compound, theory, remark, reaction energy (electronic) [eV], "free energy change of the reaction at 200 °C, 1 bar of each gas [eV]", "free energy change of the reaction at 300 °C, 1 bar of each gas [eV]", "free energy change of the reaction at 400 °C, 1 bar of each gas [eV]"
the reaction MoCp2Cl2(g) + 5/4 NH3(g) → Mo(s) + 7/4 CpH(g) + 5/4 HCN(g) + 2 HCl(g), optB88-vdW//rev-vdW-DF2, "this method missed its lab check, putting depositions too far uphill", 3.71, 1.18, 0.73, 0.29